Simulation summary

Crystal; Space group; Method; Splitting of the top two valence bands [eV]
hexagonal Cs3Sb; P6_3/mmc, No. 194; r2SCAN+rVV10; 0.00